Relaxed structures from a DFT study of a C vacancy near the interface of Al2O3 on 4H-SiC(0001)

They can include metastable forms and reference structures, such as a clean host or a free molecule. Learned potentials proposed many of the starting structures, and made any amorphous part.

A periodic cell (Al50C74H4O81Si75, charge +2), relaxed in r2SCAN:
284
Lattice="11.0974 0 0 -0.4268 11.0892 0 0.2194 0.2714 24.2736" pbc="T T T"
C 8.169 0.782 0.119
C 10.316 3.065 0.22
C 7.305 3.731 0.209
C 4.273 4.424 0.172
C 6.475 6.641 0.22
C 0.427 8.194 0.201
C 5.577 9.613 0.177
C 0.047 0.076 0.291
C 5.166 1.503 0.312
C 3.421 7.5 0.279
C 8.665 8.899 0.259
C 2.58 10.463 0.28
C 2.205 2.321 0.372
C 1.282 5.22 0.371
C 9.45 5.965 0.425
Si 4.731 6.173 0.749
Si 6.477 0.251 0.791
Si 8.596 2.505 0.78
Si 5.6 3.256 0.831
Si 1.691 7.003 0.845
Si 6.881 8.386 0.779
Si 8.988 10.669 0.846
Si 0.449 1.826 0.872
Si 7.72 5.433 0.891
Si 3.915 9.196 0.889
Si 0.864 9.883 0.87
Si 3.483 1.059 0.974
Si 2.63 4.041 0.988
Si 10.694 4.724 1.041
Si 9.904 7.685 0.974
C 6.461 0.285 2.722
C 8.591 2.509 2.724
C 5.594 3.256 2.748
C 4.729 6.213 2.707
C 6.898 8.426 2.711
C 3.465 1.047 2.825
C 0.483 1.791 2.776
C 2.61 4.013 2.847
C 7.723 5.458 2.787
C 1.741 6.955 2.773
C 9.873 7.694 2.842
C 3.885 9.193 2.776
C 0.905 9.914 2.775
C 9.014 10.656 2.753
C 10.709 4.728 2.883
Si 5.181 7.937 3.345
Si 1.749 0.549 3.406
Si 9.859 1.291 3.385
Si 6.884 2.016 3.357
Si 3.908 2.776 3.425
Si 0.901 3.496 3.449
Si 8.984 4.22 3.423
Si 6.011 4.981 3.377
Si 3.042 5.745 3.383
Si 0.047 6.464 3.432
Si 8.149 7.19 3.395
Si 2.181 8.686 3.377
Si 10.288 9.432 3.405
Si 7.308 10.151 3.367
Si 4.338 10.903 3.402
C 1.753 0.544 5.305
C 9.862 1.292 5.294
C 6.874 2.022 5.276
C 3.894 2.77 5.317
C 0.904 3.497 5.334
C 8.999 4.236 5.319
C 6.011 4.986 5.286
C 3.04 5.729 5.32
C 0.046 6.46 5.349
C 8.152 7.198 5.297
C 5.173 7.939 5.267
C 2.185 8.686 5.31
C 10.291 9.429 5.302
C 7.303 10.152 5.277
C 4.319 10.898 5.298
Si 1.759 6.961 5.776
Si 6.455 0.297 5.909
Si 3.463 1.039 5.92
Si 0.47 1.768 5.93
Si 8.571 2.511 5.924
Si 5.607 3.26 5.918
Si 2.609 3.99 5.926
Si 10.71 4.717 5.933
Si 7.72 5.475 5.919
Si 4.758 6.225 5.91
Si 9.849 7.711 5.913
Si 6.877 8.434 5.909
Si 3.908 9.174 5.905
Si 0.892 9.917 5.916
Si 9.002 10.658 5.912
C 6.44 0.29 7.799
C 3.462 1.044 7.807
C 0.48 1.768 7.82
C 8.568 2.517 7.818
C 5.606 3.266 7.809
C 2.617 4.014 7.817
C 10.714 4.742 7.821
C 7.725 5.48 7.806
C 4.729 6.213 7.806
C 9.868 7.688 7.795
C 6.87 8.428 7.804
C 3.875 9.169 7.805
C 0.919 9.887 7.806
C 9.005 10.653 7.803
Si 8.136 0.786 8.448
Si 5.176 1.537 8.435
Si 10.708 11.131 8.448
Si 2.185 2.259 8.462
Si 10.274 2.979 8.452
Si 7.305 3.77 8.469
Si 4.333 4.483 8.459
Si 1.297 5.11 8.51
Si 9.422 5.978 8.456
Si 6.467 6.71 8.469
Si 3.567 7.477 8.494
Si 0.396 8.239 8.485
Si 8.568 8.94 8.451
Si 5.609 9.664 8.468
Si 2.611 10.419 8.462
C 8.117 0.777 10.339
C 5.174 1.547 10.302
C 10.266 2.981 10.325
C 4.324 4.483 10.347
C 9.445 5.997 10.317
C 6.456 6.701 10.346
C 3.446 7.44 10.342
C 0.481 8.153 10.331
C 8.569 8.934 10.32
C 10.726 11.111 10.324
C 2.196 2.278 10.362
C 7.313 3.792 10.382
C 1.324 5.203 10.363
C 5.582 9.65 10.361
C 2.608 10.421 10.354
Si 0.473 1.758 10.921
Si 8.544 2.497 10.917
Si 8.992 10.654 10.929
Si 6.403 0.291 10.99
Si 3.491 1.062 10.971
Si 5.617 3.255 10.954
Si 2.633 3.991 10.973
Si 10.663 4.722 10.956
Si 4.764 6.206 10.961
Si 1.745 6.918 10.98
Si 9.837 7.711 10.976
Si 6.868 8.421 11.011
Si 3.877 9.179 10.971
Si 0.912 9.887 10.96
Si 7.773 5.534 11.051
H 0.511 1.713 12.392
H 4.706 6.219 12.447
O 10.579 4.679 12.533
O 6.177 0.329 12.611
O 3.623 1.136 12.637
O 8.425 2.443 12.568
O 5.585 3.182 12.616
O 2.757 4.014 12.641
O 1.826 6.876 12.623
O 9.752 7.894 12.616
O 6.908 8.29 12.603
O 3.765 9.245 12.61
O 0.888 9.65 12.584
O 9.071 10.737 12.555
O 7.993 5.713 12.669
Al 4.26 10.817 13.502
Al 3.962 2.861 13.612
Al 8.108 7.437 13.58
Al 9.36 4.118 13.687
Al 1.992 8.48 13.707
Al 10.182 9.434 13.717
Al 9.576 1.049 13.772
Al 6.901 2.37 13.778
Al 2.557 5.415 13.968
O 10.337 2.631 14.127
O 10.53 11.137 14.383
O 7.966 1.029 14.608
O 5.134 1.917 14.642
O 7.74 3.779 14.594
O 8.7 8.918 14.619
O 2.714 10.157 14.59
O 3.929 4.382 14.743
O 2.872 7.085 14.728
O 2.082 1.756 14.83
O 0.462 8.729 14.779
Al 1.135 11.124 14.889
O 1.254 4.578 14.965
Al 0.712 2.835 15.059
O 9.76 5.251 15.052
O 5.173 10.429 15.127
O 7.612 6.829 15.242
Al 7.926 5.145 15.746
Al 6.693 11.172 15.782
Al 0.126 5.515 15.997
Al 3.84 9.614 16.073
Al 8.149 8.389 16.232
Al 4.756 1.394 16.275
Al 4.452 4.41 16.431
Al 2.847 7.172 16.496
O 10.973 2.395 16.622
O 0.987 6.896 16.65
Al 0.38 8.622 16.614
O 0.607 10.72 16.607
O 6.248 4.391 16.753
O 4.535 8.002 16.823
O 2.316 8.898 16.835
O 6.418 1.385 16.893
O 7.374 10.013 16.904
O 3.483 11.127 17.013
O 4.068 2.791 17.148
O 9.71 8.466 17.147
O 8.894 5.067 17.319
O 3.261 5.543 17.267
Al 0.245 0.971 17.593
O 0.348 4.707 17.64
Al 6.866 2.952 17.697
O 7.298 7.444 17.717
Al 10.046 3.572 17.75
Al 1.931 10.46 17.852
O 8.544 2.623 18.09
Al 5.634 7.776 18.205
O 1.868 1.117 18.383
Al 1.881 5.182 18.413
Al 8.652 6.479 18.366
O 9.67 11.209 18.548
Al 3.296 2.137 18.596
O 0.585 9.082 18.606
Al 7.122 10.31 18.687
O 5.546 9.479 18.887
Al 9.901 9.088 18.972
O 10.663 2.584 19.207
O 2.39 3.575 19.211
O 2.702 10 19.343
Al 9.158 1.452 19.399
O 6.171 3.457 19.354
O 9.83 7.247 19.422
O 4.613 1.188 19.473
O 5.363 6.455 19.51
O 7.375 0.812 19.555
O 8.188 9.299 19.613
O 1.694 6.448 19.679
Al 4.313 10.47 19.671
O 8.142 5.507 19.769
Al 1.785 8.426 19.824
Al 6.48 5.113 19.94
Al 1.026 2.836 20.109
Al 5.935 2.041 20.447
O 3.383 8.132 20.606
Al 9.439 6.288 20.922
O 1.527 1.365 21.042
Al 4.427 6.887 21.045
O 10.208 9.694 20.96
O 9.628 1.164 21.2
O 0.675 4.18 21.178
Al 1.507 5.815 21.42
Al 8.515 9.181 21.404
O 4.514 10.333 21.437
Al 11.166 0.26 21.484
O 1.37 9.1 21.513
O 4.431 2.555 21.601
O 3.421 5.472 21.601
O 11.027 6.844 21.738
O 8.286 7.393 21.717
O 7.21 2.335 21.793
O 6.443 5.141 21.782
O 5.724 7.876 21.855
O 9.251 4.688 22.02
Al 3.029 9.331 22.032
O 7.272 10.358 21.97
Al 2.997 1.438 22.118
Al 8.266 0.94 22.371
Al 7.659 3.954 22.51
Al -0.009 8.531 22.507
Al 5.755 9.597 22.477
Al 3.945 4.063 22.602
Al 6.883 6.781 22.56
Al 10.844 4.191 22.723
O 2.759 10.959 23.038
O 0.39 0.349 23.143
O 3.514 8.046 23.13
O 9.363 9.146 23.123
O 2.61 2.813 23.175
O 1.227 5.244 23.219
H 5.359 1.767 23.491
H 9.724 6.281 23.611

A periodic cell (Al50C74H4O81Si75, charge -2), relaxed in r2SCAN:
284
Lattice="11.0974 0 0 -0.4268 11.0892 0 0.2194 0.2714 24.2736" pbc="T T T"
C 8.162 0.76 0.121
C 10.315 3.038 0.206
C 7.303 3.712 0.206
C 4.27 4.402 0.164
C 6.477 6.624 0.211
C 0.425 8.171 0.2
C 5.568 9.594 0.179
C 0.046 0.051 0.294
C 5.16 1.479 0.311
C 3.418 7.475 0.261
C 8.663 8.88 0.251
C 2.572 10.438 0.287
C 2.2 2.297 0.371
C 1.281 5.199 0.365
C 9.449 5.943 0.411
Si 6.468 0.229 0.814
Si 8.594 2.485 0.793
Si 5.596 3.234 0.841
Si 4.732 6.156 0.759
Si 6.877 8.367 0.793
Si 0.447 1.801 0.887
Si 7.721 5.417 0.9
Si 1.692 6.978 0.864
Si 3.906 9.166 0.909
Si 0.86 9.856 0.897
Si 8.987 10.647 0.86
Si 3.478 1.033 0.987
Si 2.625 4.015 0.997
Si 10.694 4.701 1.042
Si 9.898 7.666 0.982
C 6.453 0.258 2.727
C 8.589 2.485 2.716
C 5.593 3.233 2.74
C 4.734 6.192 2.681
C 6.893 8.406 2.709
C 3.461 1.016 2.826
C 0.484 1.764 2.776
C 2.609 3.981 2.828
C 7.723 5.439 2.777
C 1.738 6.922 2.757
C 9.863 7.678 2.822
C 3.87 9.159 2.781
C 0.906 9.879 2.785
C 9.011 10.634 2.753
C 10.706 4.698 2.86
Si 1.746 0.513 3.435
Si 9.861 1.27 3.399
Si 6.882 1.992 3.371
Si 3.904 2.75 3.439
Si 8.987 4.201 3.431
Si 6.009 4.962 3.388
Si 3.049 5.716 3.398
Si 0.037 6.441 3.443
Si 8.149 7.172 3.411
Si 5.173 7.91 3.366
Si 2.169 8.628 3.445
Si 10.287 9.404 3.427
Si 7.305 10.128 3.386
Si 4.327 10.864 3.431
Si 0.904 3.479 3.464
C 3.076 5.686 5.247
C 1.752 0.506 5.319
C 9.868 1.276 5.292
C 6.878 1.993 5.274
C 3.902 2.732 5.308
C 0.913 3.488 5.328
C 8.996 4.213 5.302
C 6.021 4.964 5.28
C 0.006 6.436 5.278
C 8.142 7.186 5.296
C 5.168 7.916 5.272
C 2.165 8.598 5.348
C 10.288 9.408 5.308
C 7.304 10.134 5.281
C 4.31 10.853 5.316
Si 6.447 0.27 5.925
Si 3.462 1.013 5.943
Si 0.485 1.764 5.943
Si 8.58 2.502 5.931
Si 5.609 3.239 5.922
Si 2.634 3.995 5.947
Si 7.728 5.458 5.929
Si 4.748 6.197 5.933
Si 9.855 7.68 5.94
Si 6.865 8.416 5.931
Si 9.011 10.641 5.928
Si 10.711 4.73 5.954
Si 1.727 6.794 5.997
Si 3.869 9.113 5.961
Si 0.904 9.852 5.966
C 6.444 0.279 7.808
C 3.456 1.038 7.823
C 0.497 1.781 7.817
C 8.6 2.527 7.814
C 5.632 3.25 7.805
C 2.646 4.074 7.795
C 10.753 4.805 7.799
C 7.751 5.48 7.806
C 4.823 6.204 7.816
C 9.795 7.726 7.81
C 6.855 8.441 7.819
C 0.905 9.835 7.844
C 9.01 10.665 7.81
C 3.852 9.113 7.853
Si 1.487 5.838 8.232
Si 8.15 0.8 8.435
Si 5.176 1.533 8.421
Si 2.198 2.358 8.43
Si 10.34 3.074 8.416
Si 7.33 3.777 8.443
Si 4.341 4.5 8.419
Si 9.46 5.99 8.428
Si 8.558 8.942 8.445
Si 10.739 11.121 8.442
Si 6.484 6.701 8.457
Si 3.446 7.31 8.539
Si 0.431 8.041 8.531
Si 5.567 9.639 8.474
Si 2.595 10.381 8.47
C 8.132 0.807 10.335
C 5.185 1.568 10.297
C 2.207 2.326 10.349
C 10.294 3.031 10.304
C 4.351 4.512 10.325
C 9.471 6.032 10.315
C 8.573 8.961 10.333
C 10.733 11.152 10.328
C 7.339 3.812 10.365
C 1.359 5.297 10.354
C 6.49 6.716 10.354
C 0.471 8.216 10.447
C 5.595 9.68 10.39
C 2.613 10.441 10.384
C 3.504 7.467 10.464
Si 3.485 1.101 10.944
Si 0.487 1.807 10.886
Si 8.584 2.532 10.876
Si 5.632 3.292 10.901
Si 2.62 4.079 10.901
Si 10.749 4.785 10.908
Si 9.006 10.679 10.904
Si 6.418 0.325 10.979
Si 7.815 5.555 11.026
Si 4.796 6.226 10.984
Si 1.764 6.952 11.008
Si 9.861 7.748 10.986
Si 6.878 8.437 11.007
Si 3.895 9.188 10.995
Si 0.903 9.926 10.989
H 0.505 1.748 12.367
O 10.607 4.693 12.504
H 4.816 6.122 12.478
O 9.078 10.759 12.549
O 6.203 0.415 12.626
O 3.635 1.205 12.634
O 8.455 2.458 12.551
O 5.634 3.223 12.585
O 2.798 4.067 12.615
O 6.902 8.291 12.613
O 8.034 5.694 12.678
O 1.834 6.921 12.695
O 9.724 7.92 12.653
O 3.766 9.326 12.656
O 0.897 9.785 12.66
Al 4.039 2.965 13.518
Al 4.25 10.909 13.481
Al 9.354 4.159 13.612
Al 8.112 7.439 13.559
Al 9.56 1.095 13.734
Al 6.912 2.364 13.713
Al 2.03 8.533 13.688
Al 10.13 9.475 13.697
Al 2.555 5.472 13.9
O 10.318 2.667 14.135
O 10.428 11.152 14.458
O 7.964 1.055 14.61
O 5.119 1.968 14.62
O 7.736 3.781 14.582
O 8.67 8.941 14.636
O 2.715 10.17 14.64
O 3.942 4.431 14.724
O 2.904 7.125 14.755
O 0.466 8.813 14.792
Al 1.06 11.037 14.845
O 1.996 1.664 14.906
Al 0.702 2.821 15.042
O 1.278 4.572 14.96
O 9.764 5.263 15.038
O 7.617 6.835 15.247
O 5.144 10.515 15.161
Al 7.955 5.147 15.703
Al 6.696 11.208 15.783
Al 0.142 5.51 15.961
Al 3.817 9.638 16.073
Al 4.734 1.382 16.225
Al 8.133 8.397 16.227
Al 4.435 4.412 16.406
Al 2.842 7.182 16.5
O 10.943 2.412 16.634
O 0.969 6.911 16.625
Al 0.365 8.638 16.608
O 0.576 10.673 16.628
O 6.219 4.403 16.765
O 4.535 8.026 16.839
O 6.391 1.404 16.893
O 2.314 8.897 16.883
O 7.356 10.031 16.91
O 4.045 2.787 17.119
O 3.468 11.142 17.054
O 9.691 8.467 17.161
O 8.878 5.071 17.306
O 3.251 5.55 17.276
Al 0.217 0.948 17.53
O 0.338 4.723 17.631
Al 6.838 2.967 17.683
Al 10.028 3.584 17.745
O 7.282 7.456 17.726
Al 1.911 10.461 17.862
O 8.515 2.64 18.087
Al 5.62 7.786 18.22
O 1.821 1.123 18.374
Al 1.873 5.175 18.409
Al 8.634 6.477 18.352
O 9.643 11.247 18.533
Al 3.276 2.116 18.556
O 0.57 9.064 18.627
Al 7.115 10.321 18.69
O 5.537 9.49 18.901
Al 9.892 9.066 18.985
O 10.61 2.645 19.243
O 2.378 3.561 19.193
Al 9.142 1.479 19.397
O 6.149 3.46 19.357
O 9.815 7.23 19.418
O 2.664 10.031 19.378
O 4.594 1.191 19.473
O 5.352 6.46 19.524
O 7.361 0.819 19.555
O 8.179 9.3 19.611
O 1.687 6.437 19.683
Al 4.292 10.473 19.676
O 8.126 5.501 19.754
Al 1.776 8.418 19.829
Al 6.465 5.114 19.943
Al 1.011 2.825 20.094
Al 5.915 2.044 20.449
O 3.392 8.14 20.576
Al 9.427 6.271 20.918
O 10.201 9.701 20.931
O 1.508 1.356 21.035
Al 4.414 6.895 21.076
O 9.61 1.159 21.201
O 0.679 4.167 21.175
Al 1.497 5.8 21.426
Al 8.515 9.178 21.408
O 4.511 10.327 21.439
Al 11.145 0.257 21.488
O 1.362 9.055 21.52
O 4.418 2.544 21.601
O 3.417 5.461 21.595
O 11.013 6.829 21.729
O 8.276 7.385 21.697
O 7.2 2.331 21.787
O 6.447 5.138 21.778
O 5.732 7.877 21.849
O 9.248 4.672 22.001
Al 3.019 9.325 22.038
O 7.265 10.353 21.962
Al 2.978 1.424 22.122
Al 8.255 0.934 22.387
Al 7.654 3.945 22.521
Al -0.007 8.502 22.54
Al 5.75 9.592 22.492
Al 3.927 4.049 22.617
Al 6.884 6.777 22.566
Al 10.843 4.175 22.727
O 2.741 10.94 23.027
O 0.383 0.315 23.139
O 3.517 8.013 23.099
O 9.361 9.131 23.104
O 2.591 2.798 23.165
O 1.225 5.235 23.205
H 5.355 1.738 23.491
H 9.717 6.264 23.598

A periodic cell (Al50C74H4O81Si75, charge +2), relaxed in HSE06:
284
Lattice="11.0974 0 0 -0.4268 11.0892 0 0.2194 0.2714 24.2736" pbc="T T T"
C 8.165 0.79 0.126
C 10.314 3.077 0.229
C 7.303 3.739 0.217
C 4.272 4.431 0.183
C 6.473 6.649 0.229
C 0.424 8.203 0.209
C 5.575 9.62 0.188
C 0.044 0.084 0.291
C 5.164 1.512 0.323
C 3.419 7.512 0.286
C 8.665 8.906 0.258
C 2.578 10.474 0.274
C 2.206 2.33 0.372
C 1.278 5.228 0.368
C 9.449 5.972 0.434
Si 6.475 0.259 0.801
Si 8.594 2.514 0.788
Si 5.598 3.264 0.843
Si 4.729 6.184 0.76
Si 6.882 8.394 0.789
Si 0.449 1.835 0.877
Si 7.719 5.441 0.9
Si 1.689 7.01 0.854
Si 3.91 9.207 0.899
Si 0.863 9.894 0.876
Si 8.987 10.676 0.852
Si 3.48 1.067 0.983
Si 2.626 4.049 0.995
Si 9.902 7.694 0.982
Si 10.694 4.733 1.05
C 6.46 0.293 2.728
C 8.59 2.518 2.728
C 4.727 6.222 2.712
C 6.897 8.434 2.716
C 3.463 1.056 2.833
C 0.482 1.799 2.779
C 5.593 3.266 2.755
C 7.722 5.466 2.793
C 1.74 6.964 2.78
C 9.871 7.703 2.849
C 3.883 9.204 2.784
C 0.904 9.923 2.78
C 9.013 10.664 2.757
C 2.607 4.022 2.853
C 10.708 4.737 2.891
Si 5.18 7.946 3.348
Si 1.747 0.557 3.41
Si 9.858 1.3 3.387
Si 6.883 2.024 3.36
Si 3.906 2.785 3.429
Si 8.983 4.228 3.426
Si 6.01 4.99 3.381
Si 3.041 5.754 3.388
Si 0.046 6.473 3.436
Si 8.147 7.199 3.398
Si 2.18 8.695 3.381
Si 10.287 9.441 3.407
Si 7.306 10.16 3.37
Si 4.337 10.912 3.407
Si 0.9 3.503 3.452
C 1.752 0.553 5.306
C 9.861 1.301 5.294
C 6.873 2.03 5.276
C 3.893 2.78 5.319
C 0.903 3.505 5.336
C 8.999 4.245 5.32
C 6.01 4.996 5.287
C 3.039 5.738 5.322
C 8.151 7.207 5.297
C 5.171 7.948 5.267
C 2.184 8.695 5.311
C 10.29 9.438 5.302
C 7.302 10.161 5.277
C 4.319 10.908 5.301
C 0.046 6.469 5.352
Si 1.757 6.97 5.768
Si 6.455 0.306 5.907
Si 3.462 1.049 5.919
Si 0.469 1.777 5.929
Si 8.57 2.519 5.922
Si 5.606 3.269 5.916
Si 2.608 3.999 5.926
Si 10.709 4.726 5.932
Si 7.72 5.484 5.917
Si 4.757 6.234 5.908
Si 9.848 7.72 5.91
Si 6.875 8.444 5.906
Si 3.907 9.184 5.904
Si 0.891 9.926 5.915
Si 9.001 10.667 5.91
C 6.44 0.3 7.795
C 3.461 1.053 7.805
C 0.48 1.777 7.818
C 8.567 2.525 7.814
C 5.606 3.275 7.806
C 2.615 4.025 7.816
C 10.714 4.752 7.818
C 7.725 5.489 7.801
C 4.727 6.223 7.801
C 9.868 7.697 7.79
C 6.869 8.438 7.798
C 3.873 9.179 7.801
C 0.919 9.896 7.802
C 9.004 10.663 7.799
Si 8.135 0.795 8.443
Si 5.176 1.546 8.428
Si 10.273 2.988 8.445
Si 8.567 8.949 8.443
Si 10.709 11.139 8.442
Si 2.185 2.27 8.459
Si 7.306 3.779 8.464
Si 4.332 4.492 8.453
Si 1.294 5.116 8.51
Si 9.421 5.988 8.451
Si 6.465 6.72 8.459
Si 3.567 7.488 8.487
Si 0.394 8.25 8.479
Si 5.608 9.673 8.461
Si 2.61 10.429 8.458
C 8.115 0.785 10.333
C 5.174 1.557 10.294
C 10.266 2.988 10.314
C 4.326 4.493 10.338
C 9.445 6.006 10.31
C 6.454 6.712 10.33
C 3.443 7.45 10.331
C 0.48 8.161 10.321
C 8.568 8.943 10.31
C 2.606 10.433 10.349
C 10.726 11.118 10.315
C 2.196 2.288 10.357
C 7.316 3.804 10.374
C 1.321 5.211 10.363
C 5.582 9.659 10.351
Si 0.471 1.766 10.909
Si 8.545 2.506 10.91
Si 5.622 3.265 10.938
Si 10.657 4.726 10.948
Si 4.763 6.219 10.945
Si 8.992 10.662 10.916
Si 6.4 0.299 10.981
Si 3.493 1.073 10.966
Si 2.636 4.002 10.966
Si 7.77 5.55 11.04
Si 1.744 6.93 10.972
Si 9.835 7.722 10.966
Si 6.867 8.429 10.998
Si 3.877 9.19 10.959
Si 0.91 9.893 10.954
H 0.502 1.721 12.379
H 4.71 6.235 12.43
O 10.556 4.666 12.523
O 9.073 10.739 12.54
O 6.171 0.336 12.6
O 3.631 1.155 12.632
O 8.433 2.445 12.561
O 5.602 3.189 12.601
O 2.777 4.024 12.633
O 1.825 6.893 12.611
O 9.748 7.902 12.603
O 6.905 8.302 12.588
O 3.768 9.258 12.595
O 0.887 9.653 12.576
O 7.971 5.744 12.651
Al 4.255 10.822 13.489
Al 4.008 2.882 13.583
Al 8.096 7.436 13.564
Al 9.376 4.077 13.693
Al 1.988 8.476 13.696
Al 10.172 9.425 13.706
Al 9.572 1.029 13.768
Al 6.91 2.365 13.769
Al 2.56 5.393 13.978
O 10.345 2.6 14.129
O 10.506 11.112 14.39
O 7.961 1.023 14.599
O 5.146 1.931 14.635
O 7.749 3.775 14.581
O 8.695 8.906 14.61
O 2.714 10.134 14.582
O 3.936 4.373 14.74
O 2.864 7.065 14.72
O 0.467 8.748 14.773
O 2.049 1.695 14.861
Al 1.11 11.071 14.895
O 1.26 4.544 14.965
Al 0.711 2.796 15.074
O 9.774 5.209 15.059
O 5.154 10.452 15.13
O 7.635 6.817 15.236
Al 7.953 5.136 15.735
Al 6.686 11.175 15.78
Al 0.137 5.485 15.998
Al 3.826 9.612 16.068
Al 8.153 8.382 16.226
Al 4.751 1.379 16.258
Al 4.451 4.389 16.432
Al 2.84 7.16 16.487
O 10.964 2.382 16.637
O 0.978 6.885 16.629
Al 0.377 8.613 16.61
O 0.59 10.691 16.621
O 6.242 4.37 16.753
O 4.525 8.003 16.821
O 2.306 8.884 16.829
O 6.411 1.38 16.89
O 7.369 10.011 16.895
O 3.472 11.12 17.012
O 4.06 2.771 17.144
O 9.709 8.46 17.147
O 8.895 5.067 17.321
O 3.256 5.53 17.262
Al 0.241 0.953 17.596
O 0.353 4.696 17.643
Al 6.86 2.943 17.703
O 7.294 7.444 17.709
Al 10.045 3.564 17.759
Al 1.925 10.44 17.855
O 8.54 2.623 18.097
Al 5.631 7.78 18.199
O 1.86 1.092 18.391
Al 1.885 5.164 18.418
Al 8.642 6.478 18.365
Al 3.286 2.113 18.59
O 0.583 9.067 18.619
O 9.663 11.209 18.553
Al 7.127 10.309 18.683
O 5.549 9.477 18.887
Al 9.897 9.075 18.972
O 10.653 2.588 19.225
O 2.383 3.553 19.21
O 2.712 9.972 19.334
Al 9.154 1.448 19.404
O 6.168 3.458 19.36
O 9.818 7.244 19.422
O 4.606 1.181 19.484
O 5.362 6.457 19.51
O 7.374 0.808 19.552
O 8.193 9.304 19.617
O 1.697 6.431 19.681
Al 4.313 10.462 19.676
O 8.135 5.513 19.771
Al 1.781 8.419 19.838
Al 6.478 5.115 19.945
Al 1.019 2.833 20.122
Al 5.925 2.046 20.454
O 3.366 8.115 20.632
Al 9.43 6.296 20.925
Al 4.428 6.881 21.048
O 10.206 9.69 20.982
O 1.52 1.366 21.06
O 9.619 1.154 21.207
O 0.678 4.177 21.197
Al 1.506 5.811 21.423
Al 8.509 9.186 21.412
O 4.503 10.32 21.442
Al 11.157 0.259 21.5
O 1.367 9.105 21.522
O 4.424 2.552 21.613
O 3.422 5.469 21.612
O 11.025 6.845 21.737
O 8.279 7.399 21.72
O 7.205 2.337 21.795
O 6.442 5.143 21.785
O 5.718 7.868 21.862
O 9.245 4.698 22.024
Al 3.025 9.325 22.045
O 7.261 10.355 21.977
Al 2.992 1.441 22.133
Al 8.255 0.939 22.376
Al 7.656 3.956 22.517
Al -0.019 8.537 22.511
Al 5.743 9.589 22.488
Al 3.946 4.063 22.615
Al 6.882 6.781 22.567
Al 10.837 4.215 22.734
O 9.349 9.141 23.14
O 2.762 10.964 23.055
O 0.38 0.338 23.155
O 2.615 2.813 23.196
O 1.222 5.26 23.233
O 3.528 8.068 23.157
H 5.356 1.78 23.503
H 9.721 6.289 23.619
